Relaxed structures from a DFT study of interstitial H at the (011) twin boundary in monoclinic HfO2

They can include metastable forms and reference structures, such as a clean host or a free molecule. Learned potentials proposed many of the starting structures, and made any amorphous part.

A periodic cell (1 H, 108 Hf and 216 O atoms, charge +1), relaxed in r2SCAN:
325
Lattice="9.3556 -7.3571 0 5.9847 7.3571 0 -0.0218 0.1695 32.8333" pbc="T T T"
O 9.636 -6.776 0.229
O 5.394 0.583 0.23
O 10.507 0.581 0.228
O 5.95 -1.986 1.121
O 11.063 -1.987 1.123
O 6.82 5.369 1.121
O 3.027 0.92 1.434
O 8.141 0.92 1.434
O 13.255 0.919 1.433
Hf 9.022 -5.032 1.466
O 8.328 -2.925 1.457
Hf 4.778 2.325 1.468
Hf 9.893 2.325 1.466
O 4.085 4.432 1.458
O 9.199 4.432 1.456
Hf 4.325 -0.896 1.657
Hf 9.439 -0.894 1.659
Hf 14.553 -0.896 1.658
O 10.745 -4.449 2.326
O 6.503 2.907 2.325
O 11.619 2.908 2.321
O 9.553 -6.756 2.693
O 5.31 0.601 2.695
O 10.426 0.603 2.693
Hf 6.781 -2.815 2.966
Hf 11.893 -2.815 2.968
Hf 7.652 4.542 2.965
O 2.707 -0.887 3.207
O 7.82 -0.887 3.207
O 12.934 -0.887 3.208
O 7.917 -4.669 3.373
Hf 2.063 1.146 3.353
Hf 7.176 1.147 3.353
Hf 12.293 1.147 3.35
O 3.674 2.688 3.373
O 8.788 2.688 3.37
O 5.006 -1.927 3.477
O 10.121 -1.921 3.481
O 5.878 5.433 3.48
O 10.342 -5.452 4.922
O 6.101 1.906 4.922
O 11.217 1.909 4.918
O 12.524 -2.75 5.004
O 7.414 -2.749 5.002
O 8.285 4.607 5.002
Hf 3.903 -1.259 5.055
Hf 9.012 -1.258 5.058
Hf 14.127 -1.261 5.058
O 3.235 0.777 5.159
O 8.351 0.779 5.159
O 13.463 0.779 5.162
Hf 8.555 -4.618 5.419
Hf 4.311 2.736 5.418
Hf 9.428 2.742 5.416
O 4.591 -3.021 6.032
O 9.701 -3.025 6.031
O 5.644 -0.669 5.974
O 10.748 -0.666 5.99
O 5.457 4.33 6.035
O 6.507 6.689 5.985
Hf 1.666 0.901 6.66
Hf 6.778 0.901 6.661
Hf 11.89 0.904 6.655
O 6.994 -4.505 6.925
Hf 6.354 -2.464 6.925
Hf 11.46 -2.472 6.925
O 2.748 2.843 6.92
O 7.858 2.841 6.916
Hf 7.22 4.886 6.922
O 2.802 -0.985 7.045
O 13.028 -0.986 7.047
O 7.918 -0.979 7.053
O 9.272 -5.551 7.235
O 5.019 1.789 7.23
O 10.143 1.816 7.223
O 10.299 -1.868 8.516
O 5.209 -1.837 8.506
O 6.076 5.507 8.51
O 2.306 0.949 8.697
O 7.42 0.945 8.703
O 12.538 0.948 8.688
Hf 8.122 -4.927 8.789
O 7.498 -2.877 8.845
O 12.592 -2.886 8.822
Hf 3.879 2.425 8.791
Hf 8.987 2.429 8.782
O 8.352 4.47 8.822
Hf 13.684 -0.952 9.055
Hf 3.445 -0.946 9.058
Hf 8.561 -0.931 9.077
O 8.834 -6.734 9.74
O 9.729 0.64 9.688
O 5.64 2.974 9.706
O 10.736 2.992 9.726
O 9.85 -4.351 9.754
O 4.586 0.625 9.755
Hf 5.907 -2.777 10.3
Hf 11.027 -2.778 10.295
Hf 6.786 4.561 10.304
O 1.864 -0.836 10.57
O 6.994 -0.829 10.586
O 12.114 -0.823 10.576
Hf 11.452 1.207 10.611
O 7.046 -4.659 10.727
Hf 1.218 1.206 10.656
Hf 6.326 1.203 10.659
O 2.814 2.707 10.739
O 7.932 2.689 10.749
O 4.131 -1.931 10.813
O 4.994 5.392 10.82
O 9.346 -1.772 10.908
O 9.451 -5.548 12.252
O 10.283 1.704 12.254
O 5.219 1.856 12.265
O 6.544 -2.729 12.35
O 11.64 -2.731 12.368
Hf 3.023 -1.228 12.361
Hf 8.102 -1.236 12.42
Hf 13.282 -1.221 12.369
O 7.401 4.601 12.369
O 2.406 0.815 12.517
O 12.625 0.821 12.512
O 7.5 0.811 12.552
Hf 7.694 -4.613 12.729
Hf 3.455 2.725 12.751
Hf 8.537 2.724 12.772
O 4.847 -0.672 13.108
O 5.763 6.671 13.072
O 8.865 -3.04 13.275
O 9.706 4.34 13.363
O 4.555 4.392 13.445
O 9.734 -0.683 13.737
Hf 11.094 0.922 14.033
Hf 0.781 0.824 14.068
Hf 5.882 0.829 14.089
Hf 10.569 -2.537 14.229
O 11.258 -4.551 14.261
O 6.144 -4.469 14.256
Hf 5.387 -2.387 14.314
O 2.068 -0.993 14.294
O 7.094 -1.02 14.287
O 12.206 -0.955 14.28
O 7.026 2.867 14.281
Hf 6.311 4.953 14.281
O 8.502 -5.453 14.592
O 4.276 1.926 14.625
O 9.435 1.913 14.668
O 5.707 6.71 15.538
O 4.831 -0.628 15.588
Hf 7.416 -4.639 16.04
O 9.155 -2.901 16.01
O 11.714 -2.704 16.011
O 6.619 -2.723 16.092
Hf 2.925 -1.06 16.103
Hf 8.02 -1.08 16.08
Hf 13.164 -1.085 16.066
O 7.053 0.928 16.114
O 12.162 0.932 16.093
Hf 3.168 2.726 16.073
Hf 8.269 2.708 16.069
O 7.478 4.635 16.077
O 4.017 -2.928 16.214
O 1.948 0.928 16.151
O 4.858 4.424 16.282
O 9.867 -0.587 16.748
O 8.548 -5.431 17.509
O 4.288 1.909 17.542
O 9.374 1.928 17.583
Hf 5.376 -2.543 17.808
Hf 10.478 -2.438 17.753
Hf 6.26 4.819 17.832
O 6.14 -4.533 17.904
O 11.262 -4.451 17.9
O 12.162 -1.063 17.866
O 1.861 -1.034 17.883
O 7.031 -1.014 17.878
O 7.006 2.834 17.948
Hf 11.034 0.874 17.997
Hf 0.837 0.878 18.061
Hf 5.942 0.886 18.072
O 4.546 -0.711 18.396
O 5.418 6.661 18.409
O 8.798 -2.995 18.815
O 9.734 4.299 18.943
O 4.667 4.265 19.017
O 9.978 -0.697 19.135
Hf 7.684 -4.655 19.378
Hf 3.433 2.721 19.401
Hf 8.574 2.718 19.425
O 2.349 0.807 19.605
O 7.475 0.778 19.643
O 12.603 0.805 19.605
Hf 13.215 -1.251 19.721
Hf 2.982 -1.245 19.726
O 6.47 -2.729 19.816
O 11.635 -2.722 19.829
Hf 7.971 -1.272 19.802
O 7.4 4.654 19.825
O 9.377 -5.689 19.904
O 5.113 1.592 19.918
O 10.296 1.748 19.921
H 10.344 -0.885 20.014
O 9.271 -1.799 21.303
O 4.235 -1.677 21.262
O 5.112 5.708 21.265
O 7.046 -4.643 21.415
O 2.787 2.684 21.426
O 7.892 2.696 21.432
Hf 1.204 1.229 21.518
Hf 6.311 1.243 21.525
Hf 11.453 1.26 21.504
O 1.878 -0.785 21.602
O 6.959 -0.809 21.622
O 12.066 -0.792 21.581
Hf 6.755 4.613 21.843
Hf 5.868 -2.765 21.871
Hf 11.012 -2.786 21.859
O 9.798 -4.326 22.327
O 10.659 3.044 22.33
O 5.527 3.057 22.28
O 9.749 0.665 22.529
O 8.889 -6.676 22.577
O 4.657 0.678 22.599
Hf 3.438 -0.874 23.083
Hf 8.564 -0.887 23.098
Hf 13.661 -0.872 23.072
O 7.45 -2.833 23.326
O 12.58 -2.829 23.303
O 8.327 4.527 23.303
Hf 8.115 -4.862 23.392
Hf 3.875 2.494 23.391
Hf 8.977 2.488 23.384
O 2.308 1.034 23.486
O 7.421 1.025 23.488
O 12.535 1.035 23.479
O 5.098 -1.94 23.664
O 10.236 -1.927 23.661
O 5.973 5.427 23.655
O 9.343 -5.296 24.94
O 10.207 2.042 24.931
O 5.111 2.072 24.935
O 2.782 -0.911 25.103
O 7.902 -0.913 25.11
O 13.012 -0.907 25.102
Hf 6.334 -2.376 25.227
Hf 11.453 -2.372 25.229
Hf 7.202 4.984 25.218
O 6.988 -4.411 25.299
O 2.752 2.953 25.292
O 7.862 2.952 25.289
Hf 1.648 0.993 25.523
Hf 6.762 0.992 25.524
Hf 11.876 0.992 25.521
O 5.541 -0.556 25.977
O 10.659 -0.558 25.988
O 6.414 6.801 25.98
O 4.684 -2.933 26.333
O 9.801 -2.929 26.335
O 5.558 4.43 26.335
Hf 8.567 -4.482 26.761
Hf 4.327 2.877 26.759
Hf 9.437 2.872 26.756
O 3.218 0.923 26.977
O 8.329 0.922 26.98
O 13.445 0.922 26.982
Hf 3.887 -1.095 27.081
Hf 9.004 -1.094 27.086
Hf 14.118 -1.092 27.084
O 7.428 -2.552 27.165
O 12.543 -2.55 27.166
O 8.298 4.806 27.162
O 10.193 -5.602 27.341
O 5.95 1.754 27.34
O 11.064 1.756 27.337
O 5.124 -1.392 28.666
O 10.238 -1.394 28.67
O 5.996 5.967 28.668
O 7.93 -4.513 28.764
O 3.688 2.844 28.762
O 8.801 2.843 28.759
Hf 2.131 1.398 28.87
Hf 7.243 1.398 28.87
Hf 12.356 1.397 28.869
O 2.755 -0.656 28.968
O 7.868 -0.656 28.971
O 12.981 -0.656 28.971
Hf 6.759 -2.549 29.182
Hf 11.874 -2.549 29.184
Hf 7.631 4.808 29.179
O 5.547 -4.118 29.546
O 10.662 -4.118 29.549
O 6.418 3.239 29.547
O 0.681 0.859 30.312
O 5.793 0.858 30.311
O 10.906 0.858 30.31
Hf 4.282 -0.726 30.528
Hf 9.396 -0.725 30.531
Hf 14.509 -0.725 30.53
O 8.309 -2.701 30.634
O 4.068 4.656 30.634
O 9.18 4.656 30.631
O 3.304 1.176 30.685
O 8.416 1.177 30.685
O 13.53 1.176 30.685
Hf 9.08 -4.669 30.769
Hf 4.839 2.688 30.769
Hf 9.952 2.688 30.767
O 5.912 -1.792 31.044
O 11.027 -1.792 31.047
O 6.785 5.565 31.044
O 10.456 -4.303 32.309
O 6.216 3.055 32.306
O 11.329 3.054 32.305
O 3.148 -0.805 32.421
O 8.26 -0.804 32.422
O 13.374 -0.805 32.423
Hf 2.136 1.191 32.445
Hf 7.25 1.192 32.446
Hf 12.363 1.192 32.445
O 7.843 -4.522 32.506
Hf 7.055 -2.598 32.518
Hf 12.168 -2.598 32.52
O 3.601 2.836 32.506
O 8.715 2.836 32.505
Hf 7.926 4.758 32.517

A periodic cell (108 Hf and 216 O atoms), relaxed in r2SCAN:
324
Lattice="9.3556 -7.3571 0 5.9847 7.3571 0 -0.0218 0.1695 32.8333" pbc="T T T"
O 9.635 -6.779 0.233
O 5.394 0.58 0.234
O 10.507 0.579 0.232
O 5.947 -1.988 1.122
O 11.061 -1.989 1.124
O 6.818 5.367 1.123
O 3.024 0.92 1.434
O 8.138 0.92 1.434
O 13.252 0.92 1.433
Hf 9.02 -5.034 1.465
O 8.326 -2.927 1.459
Hf 4.776 2.322 1.467
Hf 9.891 2.323 1.466
O 4.083 4.43 1.46
O 9.197 4.43 1.458
Hf 4.323 -0.896 1.659
Hf 9.437 -0.895 1.66
Hf 14.551 -0.896 1.66
O 10.742 -4.45 2.329
O 6.499 2.906 2.328
O 11.615 2.907 2.325
O 9.55 -6.757 2.695
O 5.307 0.6 2.696
O 10.422 0.601 2.695
Hf 6.778 -2.816 2.969
Hf 11.89 -2.816 2.97
Hf 7.649 4.541 2.969
O 2.704 -0.888 3.207
O 7.817 -0.887 3.207
O 12.932 -0.887 3.209
O 7.914 -4.671 3.374
Hf 2.061 1.146 3.355
Hf 7.174 1.146 3.356
Hf 12.29 1.147 3.354
O 3.671 2.685 3.374
O 8.785 2.686 3.372
O 5.003 -1.927 3.478
O 10.118 -1.922 3.481
O 5.876 5.432 3.481
O 10.339 -5.453 4.923
O 6.098 1.906 4.922
O 11.214 1.908 4.919
O 7.411 -2.751 5.002
O 12.522 -2.752 5.003
O 8.282 4.605 5.002
Hf 3.899 -1.261 5.061
Hf 9.009 -1.26 5.062
Hf 14.123 -1.262 5.062
O 3.231 0.776 5.16
O 8.346 0.777 5.159
O 13.459 0.777 5.162
Hf 8.552 -4.619 5.423
Hf 4.309 2.735 5.423
Hf 9.424 2.74 5.421
O 4.587 -3.023 6.034
O 9.698 -3.026 6.032
O 5.64 -0.67 5.976
O 10.746 -0.668 5.988
O 5.454 4.33 6.036
O 6.504 6.688 5.985
Hf 1.662 0.9 6.666
Hf 6.775 0.9 6.666
Hf 11.887 0.903 6.662
O 6.989 -4.508 6.925
Hf 6.35 -2.466 6.933
Hf 11.458 -2.471 6.933
O 2.744 2.843 6.92
O 7.855 2.842 6.917
Hf 7.217 4.886 6.931
O 2.799 -0.987 7.045
O 13.025 -0.988 7.047
O 7.915 -0.982 7.051
O 9.266 -5.553 7.234
O 5.015 1.789 7.23
O 10.136 1.809 7.224
O 10.3 -1.86 8.513
O 5.204 -1.835 8.506
O 6.072 5.511 8.511
O 2.303 0.947 8.696
O 7.417 0.944 8.699
O 12.534 0.945 8.689
Hf 8.117 -4.928 8.798
O 7.49 -2.878 8.841
O 12.588 -2.887 8.823
Hf 3.875 2.424 8.8
Hf 8.983 2.43 8.792
O 8.346 4.47 8.823
Hf 3.442 -0.945 9.066
Hf 8.558 -0.932 9.079
Hf 13.678 -0.949 9.063
O 8.831 -6.733 9.742
O 9.85 -4.354 9.747
O 9.72 0.64 9.704
O 5.636 2.976 9.707
O 10.737 2.991 9.718
O 4.582 0.625 9.756
Hf 5.903 -2.777 10.309
Hf 11.025 -2.779 10.306
Hf 6.782 4.565 10.315
O 1.862 -0.832 10.574
O 6.987 -0.827 10.581
O 12.106 -0.82 10.58
Hf 11.445 1.213 10.633
O 7.043 -4.661 10.729
Hf 1.212 1.208 10.67
Hf 6.321 1.207 10.672
O 2.808 2.705 10.738
O 7.927 2.691 10.746
O 4.122 -1.937 10.813
O 4.989 5.397 10.82
O 9.324 -1.8 10.887
O 9.443 -5.541 12.252
O 6.54 -2.731 12.35
O 10.294 1.749 12.257
O 5.208 1.863 12.262
O 11.637 -2.733 12.369
Hf 3.023 -1.221 12.374
Hf 8.106 -1.232 12.414
Hf 13.274 -1.218 12.38
O 7.401 4.606 12.367
O 2.399 0.82 12.522
O 7.494 0.818 12.546
O 12.616 0.821 12.524
Hf 7.687 -4.606 12.746
Hf 3.444 2.74 12.765
Hf 8.538 2.733 12.778
O 4.859 -0.668 13.086
O 5.76 6.676 13.075
O 8.857 -3.031 13.289
O 4.559 4.396 13.437
O 9.701 4.352 13.376
O 9.78 -0.675 13.599
Hf 0.774 0.83 14.084
Hf 5.87 0.836 14.094
Hf 11.086 0.913 14.061
O 6.136 -4.462 14.263
O 11.242 -4.534 14.263
Hf 10.552 -2.512 14.264
Hf 5.388 -2.38 14.324
O 2.07 -0.989 14.303
O 7.114 -1.013 14.289
O 12.206 -0.965 14.285
O 7.017 2.876 14.281
Hf 6.304 4.964 14.3
O 8.496 -5.445 14.594
O 4.264 1.938 14.621
O 9.414 1.907 14.655
O 4.829 -0.607 15.55
O 5.708 6.728 15.537
O 9.142 -2.902 16.022
O 11.727 -2.711 16.02
Hf 7.398 -4.643 16.056
O 6.614 -2.716 16.099
Hf 2.941 -1.067 16.118
Hf 8.013 -1.058 16.089
Hf 13.16 -1.073 16.072
O 7.038 0.936 16.111
O 12.176 0.932 16.084
Hf 3.15 2.721 16.086
Hf 8.26 2.711 16.07
O 7.489 4.641 16.081
O 4.031 -2.913 16.214
O 1.943 0.934 16.15
O 4.88 4.441 16.262
O 9.935 -0.578 16.506
O 8.545 -5.439 17.508
O 4.294 1.92 17.542
O 9.359 1.922 17.57
Hf 5.411 -2.551 17.841
Hf 10.456 -2.405 17.755
Hf 6.255 4.827 17.832
O 6.14 -4.537 17.91
O 11.258 -4.45 17.913
O 12.169 -1.07 17.864
O 1.856 -1.029 17.885
O 7.036 -1.004 17.882
O 7.001 2.841 17.945
Hf 10.971 0.799 18.024
Hf 0.829 0.88 18.069
Hf 5.944 0.883 18.089
O 4.529 -0.71 18.36
O 5.409 6.659 18.409
O 8.81 -3.036 18.82
O 9.743 4.298 18.947
O 9.892 -0.716 18.962
O 4.674 4.263 19.017
Hf 7.671 -4.658 19.378
Hf 3.429 2.726 19.399
Hf 8.569 2.719 19.417
O 2.35 0.806 19.608
O 7.475 0.799 19.643
O 12.588 0.791 19.613
Hf 13.19 -1.253 19.727
Hf 2.986 -1.244 19.72
O 6.501 -2.726 19.808
O 11.654 -2.735 19.839
Hf 8.122 -1.246 19.78
O 7.406 4.656 19.826
O 9.37 -5.705 19.911
O 5.104 1.576 19.924
O 10.273 1.726 19.912
O 9.265 -1.837 21.344
O 4.25 -1.667 21.253
O 5.12 5.709 21.264
O 7.046 -4.661 21.417
O 2.793 2.676 21.431
O 7.897 2.698 21.434
Hf 1.208 1.231 21.514
Hf 6.325 1.232 21.517
Hf 11.438 1.232 21.477
O 1.887 -0.786 21.604
O 6.987 -0.795 21.622
O 12.089 -0.801 21.608
Hf 5.896 -2.759 21.839
Hf 11.011 -2.766 21.841
Hf 6.756 4.612 21.839
O 9.811 -4.331 22.336
O 10.667 3.045 22.306
O 5.532 3.054 22.278
O 9.749 0.664 22.53
O 8.9 -6.681 22.588
O 4.668 0.676 22.605
Hf 3.451 -0.875 23.074
Hf 8.565 -0.89 23.095
Hf 13.666 -0.872 23.07
O 7.451 -2.839 23.329
O 12.585 -2.833 23.312
O 8.334 4.527 23.303
Hf 8.119 -4.865 23.379
Hf 3.878 2.495 23.38
Hf 8.994 2.493 23.368
O 2.317 1.029 23.493
O 7.43 1.033 23.496
O 12.538 1.03 23.484
O 5.105 -1.946 23.657
O 10.244 -1.918 23.673
O 5.978 5.419 23.66
O 9.344 -5.298 24.946
O 10.214 2.045 24.933
O 5.114 2.076 24.939
O 2.789 -0.915 25.106
O 7.902 -0.917 25.115
O 13.019 -0.91 25.11
Hf 6.335 -2.379 25.213
Hf 11.458 -2.373 25.22
Hf 7.21 4.983 25.21
O 6.99 -4.412 25.304
O 2.753 2.95 25.299
O 7.868 2.954 25.294
Hf 1.653 0.994 25.516
Hf 6.767 0.995 25.516
Hf 11.883 0.992 25.514
O 5.544 -0.556 25.975
O 10.667 -0.558 25.996
O 6.421 6.8 25.982
O 4.689 -2.932 26.334
O 9.807 -2.93 26.339
O 5.567 4.429 26.341
Hf 8.572 -4.481 26.756
Hf 4.332 2.878 26.755
Hf 9.442 2.873 26.751
O 3.221 0.922 26.981
O 8.332 0.922 26.981
O 13.448 0.921 26.986
Hf 3.892 -1.094 27.074
Hf 9.008 -1.096 27.079
Hf 14.122 -1.093 27.078
O 7.432 -2.555 27.169
O 12.551 -2.553 27.172
O 8.304 4.804 27.168
O 10.195 -5.603 27.346
O 5.952 1.752 27.344
O 11.068 1.757 27.341
O 5.126 -1.392 28.668
O 10.239 -1.394 28.674
O 5.998 5.968 28.672
O 7.935 -4.515 28.768
O 3.693 2.841 28.766
O 8.805 2.841 28.762
Hf 2.134 1.397 28.866
Hf 7.247 1.397 28.866
Hf 12.36 1.397 28.865
O 2.756 -0.656 28.972
O 7.87 -0.656 28.972
O 12.983 -0.657 28.974
Hf 6.763 -2.549 29.178
Hf 11.877 -2.548 29.18
Hf 7.634 4.809 29.176
O 5.552 -4.118 29.552
O 10.667 -4.118 29.555
O 6.423 3.239 29.551
O 0.687 0.859 30.321
O 5.8 0.858 30.319
O 10.912 0.858 30.317
Hf 4.284 -0.727 30.526
Hf 9.398 -0.726 30.529
Hf 14.511 -0.726 30.529
O 8.31 -2.7 30.635
O 4.069 4.657 30.636
O 9.181 4.657 30.633
O 3.308 1.173 30.687
O 8.42 1.175 30.686
O 13.534 1.174 30.687
Hf 9.08 -4.669 30.765
Hf 4.838 2.688 30.765
Hf 9.951 2.688 30.764
O 5.913 -1.793 31.048
O 6.785 5.564 31.048
O 11.027 -1.792 31.051
O 10.452 -4.305 32.314
O 6.212 3.053 32.311
O 11.325 3.052 32.31
O 3.147 -0.806 32.425
O 8.259 -0.805 32.425
O 13.374 -0.806 32.426
Hf 2.134 1.191 32.442
Hf 7.248 1.192 32.443
Hf 12.361 1.191 32.442
O 7.841 -4.522 32.504
Hf 7.054 -2.598 32.518
Hf 12.168 -2.599 32.52
O 3.599 2.834 32.504
O 8.713 2.835 32.504
Hf 7.925 4.758 32.518
